PBEsol on r²SCAN+rVV10 geometries run on substitutional Na on the Zn site at the 180° domain wall lying in the (21-30) plane of wurtzite ZnO, IDB* model, kink interval 2½ cells, step mechanism: kink motion, charge: -1, wall area per defect: 89 Å² (remark: not checked against measurements; uncorrected for its images' field, which can attract the wall) finished: E_a for the wall step through the defect, easier direction = 0.403 eV, domain-wall step barrier through the defect, harder direction = 0.407 eV, overall barrier to wall passage through the defect, lower-barrier direction = 0.611 eV, overall energy barrier for the domain wall to pass the defect, harder direction = 0.658 eV